LAK on r2SCAN geometries run on amorphous InGaZnO_x (In/Ga/Zn molar ratio 5/1/6), O atom (bonded to 2 In, 1 Ga and 1 Zn; 3.08 Å from the defect) at an O vacancy holding one H (charge -1; as H on metal; the missing O was bonded to 3 In and 1 Ga; nearest metals In at 2.2 Å, In at 2.6 Å, Ga at 2.7 Å, In at 2.8 Å and In at 3.3 Å) (remark: such values missed their lab check; a learned potential made the glass; it may ionize in a larger cell; metals trap two of the electrons, and in HSE06 such forms are almost never as stable as charge +1) finished: ¹⁷O quadrupole coupling constant (C_Q) = 1.72 MHz
r2SCAN run on amorphous In-Ga-Zn oxide (In:Ga:Zn = 2:3:1), O atom (bonded to 1 In, 2 Ga and 1 Zn; 3.39 Å from the defect) at an O vacancy holding one H (charge +1; as H on metal; the missing O was bonded to 1 In, 1 Ga and 1 Zn; nearest metals In at 1.7 Å, Zn at 2.1 Å, Ga at 2.4 Å, In at 3.2 Å and In at 3.4 Å) (remark: such values missed their lab check; a learned potential made the glass; includes a lasting rearrangement of the glass) finished: ¹⁷O quadrupole coupling constant (C_Q) = 3.22 MHz, quadrupole asymmetry parameter η = 0.76